Simulation summary

With PBEsol, we obtain for FeIr<sub>2</sub>Rh(110) in No. 25 (d<sub>slab</sub> = 8.7 Å) (remark: not the ground state) a specific surface energy of 2.5 J m-2. With HSE06, we obtain for a (001) film of CrAl2 (about 12 Å thick, with In for the outermost Al) an electronic density of states near the Fermi level (within about 0.2 eV) of 0.361 states/eV per atom, an electron spin polarization in an energy window around E<sub>F</sub> of -11.36 % and a maximum spin magnetic moment on a single atom of 3.631 μ_B. With r²SCAN, we obtain for CsLiMgS<sub>2</sub> in No. 12 a cell parameter a of 13.39 angstrom, a b-axis lattice constant of 4.138 angstrom and a lattice parameter c of 10.42 angstrom. With r²SCAN+rVV10, we obtain for a sheet of Pt<sub>3</sub>SSe<sub>2</sub>Te<sub>3</sub> in No. 8 (thickness 1 layer) a computed lowest direct bandgap of 1.267 eV. With MS-B86bl, we obtain for a neutral vacant selenium site (site 2 of 9) in ordered PtSe<sub>1.8</sub>Te<sub>0.2</sub> in No. 156 (60 atoms per supercell) an electronic density of states near the Fermi level (within about 0.4 eV) of 0.265 states/eV per atom. Calculations on Ga<sub>3</sub>Al<sub>2</sub>N<sub>3</sub>As<sub>2</sub> in No. 160 with PBEsol yield an electronic density of states near the Fermi level (within about 0.4 eV) of 0.156 states/eV per atom. Calculations on half-Heusler TiNiSb(110) (d<sub>slab</sub> = 10.4 Å) with HSE06 yield an electron work function of 4.5 eV. With r²SCAN, we obtain for TiPdIn in P-62m (remark: doubtful) a ΔE<sub>f</sub> of -0.5 eV per atom. With HSE06, we obtain for a neutral vacant platinum site (site 3 of 4) in ordered PtGe<sub>0.5</sub>Si<sub>0.5</sub> in No. 26 (32 atoms per supercell) an electronic density of states near the Fermi level (within about 0.4 eV) of 0.209 states/eV per atom. With TASK, we obtain for ThBrCl in No. 11 a computed energy gap of 0.0 eV. Calculations on ordered Ga<sub>0.2</sub>Al<sub>0.8</sub>N(001) in No. 71 (d<sub>slab</sub> = 21.7 Å) with HISS yield an electron affinity χ of 2.6 eV. With HSE06, we obtain for Ti<sub>2</sub>Ru(100) in No. 139 (d<sub>slab</sub> = 7.6 Å) an electronic density of states near the Fermi level (within about 0.2 eV) of 0.458 states/eV per atom.